DFT results

Pt2NiAl3 [R3m] by vdW-DF-cx (remark: doubtful: it includes the strain energy of another functional's geometry) -> heat of formation -0.62 eV/atom